Computed values

Al(N(CH3)2)2 adsorbed on Al-terminated θ-CuAl2(001) precovered with 13.7 O per nm², cell cross-section 1.46 nm^2 | RPBE//rev-vdW-DF2 (remark: the same calculation in rev-vdW-DF2 missed its lab check on clean surfaces; the surface itself rearranges; the layer rearranges into a higher form than its reference, and a lower one may exist; the layer has a lower arrangement that the search missed; may include a further rebuilding of the surface) | reaction energy to form it from solid aluminum and gaseous CH4, NH3 and H2 1.79 eV | change in adsorption energy relative to the clean surface (positive = weaker binding) -1.75 eV